crystal; functional; remark; ΔE_seg (reference: same defect in bulk MoSi2, negative = segregation favored) [eV]
diffusion of the Si vacancy along the (114)[1-10] symmetric tilt grain boundary in C11b MoSi2; RPBE; not checked against measurements; -1.91